Calculated properties

Task: estimate the DFT-HSE06 result for a complex of a Si-on-La substitution and a N-on-O substitution (Si_La–N_O) in hexagonal La₂O₃ [P3̄m1, #164] (charge +1, spin 1/2, on the O site with 6 La at a mean 2.73 Å, about Cs symmetry, nucleus: La with 6 O at 2.37 to 2.68 Å and 1 N at 2.69 Å, 2.69 Å from the atom with the most spin, mean of 2 alike) (remark: this charge is never the stable one; the isotropic part lacks core polarization).
Answer: isotropic HFCC for lanthanum-139 -16.2 MHz and anisotropic ¹³⁹La hyperfine coupling constant b (A∥ = a + 2b) 3.08 MHz